{"formula": "a-Ga-Zn-O (cation ratio Ga:Zn = 2:1)", "case": "Ga atom (bonded to 4 O; 3.67 Å from the defect) at interstitial H (charge -1; as H on metal; nearest metals Ga at 1.6 Å, Zn at 1.9 Å, Ga at 3.0 Å, Ga at 3.3 Å and Ga at 3.6 Å)", "xc": "r2SCAN", "remark": "not checked against measurements; a learned potential made the glass; usually not the lowest form at this charge; includes a lasting rearrangement of the glass; without the cell's charged background, about 0.2 eV higher per unit of positive charge; with the core hole its sign may differ", "initial-state Ga 1s binding-energy shift (relative to its element's mean in the defect-free film) [eV]": 0.19, "initial-state Ga 1s binding-energy shift (relative to the same atom without the defect) [eV]": 0.06}
{"formula": "Ga2O3 (amorphous)", "case": "Ga atom (bonded to 5 O; 3.22 Å from the defect) at interstitial H (charge -1; as a hydroxyl; nearest metals Ga at 2.5 Å, Ga at 2.5 Å, Ga at 2.7 Å, Ga at 3.2 Å and Ga at 3.2 Å)", "xc": "r2SCAN", "remark": "not checked against measurements; a learned potential made the glass; metals trap two of the electrons; without the cell's charged background, about 0.2 eV higher per unit of positive charge; with the core hole its sign may differ", "initial-state Ga 1s binding-energy shift (relative to its element's mean in the defect-free film) [eV]": -0.24, "initial-state Ga 1s binding-energy shift (relative to the same atom without the defect) [eV]": 0.04}
{"formula": "a-In-Ga-O (cation ratio In:Ga = 1:5)", "case": "Ga atom (bonded to 6 O; to 5 O without the defect; 2.62 Å from the defect) at an O vacancy holding two H (charge +2; as one H on metal and a hydroxyl; the missing O was bonded to 1 In and 2 Ga; nearest metals Ga at 1.8 Å, Ga at 1.9 Å, In at 2.5 Å, Ga at 3.2 Å and Ga at 3.6 Å)", "xc": "r2SCAN", "remark": "not checked against measurements; a learned potential made the glass; without the cell's charged background, about 0.2 eV higher per unit of positive charge; with the core hole its sign may differ", "initial-state Ga 1s binding-energy shift (relative to its element's mean in the defect-free film) [eV]": -0.23, "initial-state Ga 1s binding-energy shift (relative to the same atom without the defect) [eV]": 0.23}
{"formula": "amorphous In-Ga-Zn-O (In:Ga:Zn = 1:4:1)", "case": "Ga atom (bonded to 4 O; 3.16 Å from the defect) at an O vacancy (charge 0; the missing O was bonded to 2 Ga; nearest metals Ga at 1.7 Å, Ga at 1.7 Å, Zn at 2.7 Å, Ga at 2.9 Å and Zn at 3.1 Å)", "xc": "r2SCAN", "remark": "not checked against measurements; a learned potential made the glass; with the core hole its sign may differ", "initial-state Ga 1s binding-energy shift (relative to its element's mean in the defect-free film) [eV]": 0.59, "initial-state Ga 1s binding-energy shift (relative to the same atom without the defect) [eV]": -0.10}
{"formula": "a-Ga-Zn-O (cation ratio Ga:Zn = 1:1)", "case": "Ga atom (bonded to 4 O; 3.42 Å from the defect) at an O vacancy holding one H (charge +1; as H on metal; the missing O was bonded to 1 Ga and 2 Zn; nearest metals Zn at 1.7 Å, Zn at 2.0 Å, Ga at 2.9 Å, Ga at 3.0 Å and Ga at 3.4 Å)", "xc": "r2SCAN", "remark": "not checked against measurements; a learned potential made the glass; without the cell's charged background, about 0.2 eV higher per unit of positive charge; with the core hole its sign may differ", "initial-state Ga 1s binding-energy shift (relative to its element's mean in the defect-free film) [eV]": -0.12, "initial-state Ga 1s binding-energy shift (relative to the same atom without the defect) [eV]": 0.07}
{"formula": "a-InGaZnO4 cooled at a rate of 3 × 10¹² K/s", "case": "Ga atom (bonded to 5 O; to 4 O without the defect; 2.34 Å from the defect) at interstitial H (charge +1; as a hydroxyl; nearest metals Ga at 2.3 Å, Ga at 2.6 Å, In at 2.8 Å, Zn at 2.9 Å and In at 3.0 Å)", "xc": "r2SCAN", "remark": "not checked against measurements; a learned potential made the glass; includes a lasting rearrangement of the glass; without the cell's charged background, about 0.2 eV higher per unit of positive charge; with the core hole its sign may differ", "initial-state Ga 1s binding-energy shift (relative to its element's mean in the defect-free film) [eV]": 0.06, "initial-state Ga 1s binding-energy shift (relative to the same atom without the defect) [eV]": 0.09}
{"formula": "a-In-Ga-O (cation ratio In:Ga = 1:1)", "case": "Ga atom (with a share of the trapped electrons; neighbours O at 1.82, 1.99, 2.01 and 2.09 Å; nearest metal Ga at 2.40 Å; 2.59 Å from the defect) at interstitial H (charge -1; as a hydroxyl; nearest metals Ga at 2.6 Å, In at 2.6 Å, In at 2.6 Å, Ga at 3.1 Å and In at 3.2 Å)", "xc": "r2SCAN", "remark": "not checked against measurements; a learned potential made the glass; it may ionize in a larger cell; metals trap two of the electrons, and in HSE06 such forms are almost never as stable as charge +1; includes a lasting rearrangement of the glass; without the cell's charged background, about 0.2 eV higher per unit of positive charge; with the core hole its sign may differ", "initial-state Ga 1s binding-energy shift (relative to its element's mean in the defect-free film) [eV]": -0.37, "initial-state Ga 1s binding-energy shift (relative to the same atom without the defect) [eV]": -0.30}
{"formula": "amorphous In-Ga-Zn oxide (In:Ga:Zn = 2:1:3)", "case": "Ga atom (bonded to 4 O; 2.48 Å from the defect) at interstitial H (charge -1; as H on metal; nearest metals Zn at 1.6 Å, Zn at 1.7 Å, Ga at 2.5 Å, Zn at 2.5 Å and Ga at 3.0 Å)", "xc": "r2SCAN", "remark": "not checked against measurements; a learned potential made the glass; usually not the lowest form at this charge; without the cell's charged background, about 0.2 eV higher per unit of positive charge; with the core hole its sign may differ", "initial-state Ga 1s binding-energy shift (relative to its element's mean in the defect-free film) [eV]": -0.43, "initial-state Ga 1s binding-energy shift (relative to the same atom without the defect) [eV]": 0.03}
{"formula": "a-In-Ga-O (cation ratio In:Ga = 1:2)", "case": "Ga atom (bonded to 5 O; 3.83 Å from the defect) at an O vacancy with one H 2.3 Å away (charge -1; as H on metal; the missing O was bonded to 1 In and 3 Ga; the metals nearest to the vacant site are Ga at 1.6 Å, Ga at 1.7 Å, Ga at 2.3 Å, In at 2.7 Å and Ga at 3.3 Å)", "xc": "r2SCAN", "remark": "not checked against measurements; a learned potential made the glass; metals trap two of the electrons, and in HSE06 such forms are almost never as stable as charge +1; without the cell's charged background, about 0.2 eV higher per unit of positive charge; with the core hole its sign may differ", "initial-state Ga 1s binding-energy shift (relative to its element's mean in the defect-free film) [eV]": -0.01, "initial-state Ga 1s binding-energy shift (relative to the same atom without the defect) [eV]": 0.06}
{"formula": "amorphous In-Ga-Zn-O (In:Ga:Zn = 2:1:2)", "case": "Ga atom (bonded to 5 O; 3.40 Å from the defect) at an O vacancy holding one H (charge -1; as H on metal; the missing O was bonded to 2 In and 2 Zn; nearest metals In at 2.0 Å, Zn at 2.0 Å, In at 2.1 Å, Zn at 2.3 Å and Ga at 3.4 Å)", "xc": "r2SCAN", "remark": "not checked against measurements; a learned potential made the glass; it may ionize in a larger cell; metals trap two of the electrons, and in HSE06 such forms are almost never as stable as charge +1; without the cell's charged background, about 0.2 eV higher per unit of positive charge; with the core hole its sign may differ", "initial-state Ga 1s binding-energy shift (relative to its element's mean in the defect-free film) [eV]": -0.16, "initial-state Ga 1s binding-energy shift (relative to the same atom without the defect) [eV]": -0.13}
{"formula": "amorphous In-Ga-Zn oxide (In:Ga:Zn = 3:2:1)", "case": "Ga atom (with a share of the trapped electrons; neighbours O at 1.88, 1.91 and 1.93 Å; nearest metal In at 2.96 Å; 1.59 Å from the defect) at an O vacancy (charge 0; the missing O was bonded to 3 In and 1 Ga; nearest metals Ga at 1.6 Å, In at 2.0 Å, In at 2.6 Å, In at 2.6 Å and In at 3.6 Å)", "xc": "r2SCAN", "remark": "not checked against measurements; a learned potential made the glass; with the core hole its sign may differ", "initial-state Ga 1s binding-energy shift (relative to its element's mean in the defect-free film) [eV]": -0.09, "initial-state Ga 1s binding-energy shift (relative to the same atom without the defect) [eV]": 0.18}
{"formula": "amorphous In-Ga-Zn-O (In:Ga:Zn = 4:1:1)", "case": "Ga atom (bonded to 4 O; 3.49 Å from the defect) at interstitial H (charge -1; as a hydroxyl; nearest metals Zn at 2.3 Å, In at 2.6 Å, In at 2.6 Å, Zn at 2.9 Å and In at 3.0 Å)", "xc": "r2SCAN", "remark": "not checked against measurements; a learned potential made the glass; it may ionize in a larger cell; metals trap two of the electrons, and in HSE06 such forms are almost never as stable as charge +1; without the cell's charged background, about 0.2 eV higher per unit of positive charge; with the core hole its sign may differ", "initial-state Ga 1s binding-energy shift (relative to its element's mean in the defect-free film) [eV]": 0.19, "initial-state Ga 1s binding-energy shift (relative to the same atom without the defect) [eV]": -0.01}
{"formula": "amorphous In-Ga-Zn-O (In:Ga:Zn = 1:1:2)", "case": "Ga atom (bonded to 4 O; 3.25 Å from the defect) at an O vacancy holding two H (charge 0; as two H on metals; the missing O was bonded to 2 In and 2 Zn; nearest metals Zn at 1.8 Å, In at 2.2 Å, In at 2.4 Å, Zn at 2.6 Å and Ga at 3.3 Å)", "xc": "r2SCAN", "remark": "not checked against measurements; a learned potential made the glass; with the core hole its sign may differ", "initial-state Ga 1s binding-energy shift (relative to its element's mean in the defect-free film) [eV]": 0.07, "initial-state Ga 1s binding-energy shift (relative to the same atom without the defect) [eV]": 0.15}
{"formula": "amorphous In-Ga-Zn-O (In:Ga:Zn = 1:3:2)", "case": "Ga atom (bonded to 4 O; 3.93 Å from the defect) at an O vacancy with one H 3.6 Å away (charge -1; as H on metal; the missing O was bonded to 1 Ga and 3 Zn; the metals nearest to the vacant site are Zn at 1.2 Å, Ga at 1.6 Å, Zn at 2.4 Å, Ga at 3.0 Å and Ga at 3.5 Å)", "xc": "r2SCAN", "remark": "not checked against measurements; a learned potential made the glass; metals trap two of the electrons, and in HSE06 such forms are almost never as stable as charge +1; without the cell's charged background, about 0.2 eV higher per unit of positive charge; with the core hole its sign may differ", "initial-state Ga 1s binding-energy shift (relative to its element's mean in the defect-free film) [eV]": -0.05, "initial-state Ga 1s binding-energy shift (relative to the same atom without the defect) [eV]": -0.05}
{"formula": "amorphous In-Ga oxide (In:Ga = 2:1)", "case": "Ga atom (bonded to 4 O; 3.80 Å from the defect) at interstitial H (charge -1; as a hydroxyl; nearest metals In at 2.4 Å, In at 2.5 Å, In at 2.5 Å, In at 2.9 Å and Ga at 3.2 Å)", "xc": "r2SCAN", "remark": "not checked against measurements; a learned potential made the glass; it may ionize in a larger cell; metals trap two of the electrons, and in HSE06 such forms are almost never as stable as charge +1; includes a lasting rearrangement of the glass; without the cell's charged background, about 0.2 eV higher per unit of positive charge; with the core hole its sign may differ", "initial-state Ga 1s binding-energy shift (relative to its element's mean in the defect-free film) [eV]": -0.11, "initial-state Ga 1s binding-energy shift (relative to the same atom without the defect) [eV]": -0.09}
{"formula": "a-Ga-Zn-O (cation ratio Ga:Zn = 5:1)", "case": "Ga atom (with a share of the trapped electrons; neighbours O at 1.89, 1.89 and 1.91 Å; nearest metal Ga at 2.41 Å; 1.41 Å from the defect) at an O vacancy (charge 0; the missing O was bonded to 3 Ga and 1 Zn; nearest metals Ga at 1.4 Å, Ga at 1.8 Å, Zn at 2.6 Å, Ga at 2.8 Å and Ga at 3.5 Å)", "xc": "r2SCAN", "remark": "not checked against measurements; a learned potential made the glass; includes a lasting rearrangement of the glass; with the core hole its sign may differ", "initial-state Ga 1s binding-energy shift (relative to its element's mean in the defect-free film) [eV]": -0.14, "initial-state Ga 1s binding-energy shift (relative to the same atom without the defect) [eV]": -0.13}
{"formula": "amorphous In-Ga-Zn-O (In:Ga:Zn = 1:2:1)", "case": "Ga atom (bonded to 4 O; 3.23 Å from the defect) at an O vacancy holding one H (charge +1; as H on metal; the missing O was bonded to 1 In, 1 Ga and 1 Zn; nearest metals Zn at 2.0 Å, Ga at 2.0 Å, In at 2.9 Å, Ga at 3.1 Å and Ga at 3.2 Å)", "xc": "r2SCAN", "remark": "not checked against measurements; a learned potential made the glass; without the cell's charged background, about 0.2 eV higher per unit of positive charge; with the core hole its sign may differ", "initial-state Ga 1s binding-energy shift (relative to its element's mean in the defect-free film) [eV]": 0.07, "initial-state Ga 1s binding-energy shift (relative to the same atom without the defect) [eV]": 0.06}
{"formula": "a-Ga-Zn-O (cation ratio Ga:Zn = 1:2)", "case": "Ga atom (bonded to 4 O; 3.29 Å from the defect) at interstitial H (charge +1; as a hydroxyl; nearest metals Zn at 2.3 Å, Zn at 2.4 Å, Ga at 2.6 Å, Zn at 2.7 Å and Zn at 3.1 Å)", "xc": "r2SCAN", "remark": "not checked against measurements; a learned potential made the glass; includes a lasting rearrangement of the glass; without the cell's charged background, about 0.2 eV higher per unit of positive charge; with the core hole its sign may differ", "initial-state Ga 1s binding-energy shift (relative to its element's mean in the defect-free film) [eV]": 0.37, "initial-state Ga 1s binding-energy shift (relative to the same atom without the defect) [eV]": 0.09}
{"formula": "a-In-Ga-O (cation ratio In:Ga = 3:1)", "case": "Ga atom (bonded to 6 O; 3.65 Å from the defect) at interstitial H (charge -1; as H on metal; nearest metals Ga at 1.7 Å, In at 2.3 Å, Ga at 2.9 Å, Ga at 3.2 Å and In at 3.3 Å)", "xc": "r2SCAN", "remark": "not checked against measurements; a learned potential made the glass; usually not the lowest form at this charge; without the cell's charged background, about 0.2 eV higher per unit of positive charge; with the core hole its sign may differ", "initial-state Ga 1s binding-energy shift (relative to its element's mean in the defect-free film) [eV]": -0.36, "initial-state Ga 1s binding-energy shift (relative to the same atom without the defect) [eV]": -0.08}